At the DFT (r2SCAN) level, an In atom (with a share of the trapped electrons; neighbours O at 2.18, 2.23, 2.28 and 2.38 Å; nearest metal Zn at 2.57 Å; 1.72 Å from the defect) at an O vacancy holding one H (charge -1; as H on metal; the missing O was bonded to 3 In and 1 Zn; nearest metals In at 1.7 Å, Zn at 2.0 Å, In at 2.5 Å, In at 2.7 Å and In at 2.8 Å) in InGaZnO$_4$ in a low-density amorphous state at 5.53 g/cm³ (remark: such values missed their lab check, which had only other elements; a learned potential made the glass; it may ionize in a larger cell; metals trap two of the electrons, and in HSE06 such forms are almost never as stable as charge +1) shows a quadrupole coupling C_Q of ¹¹⁵In of -262 MHz and a field-gradient asymmetry η of 0.29.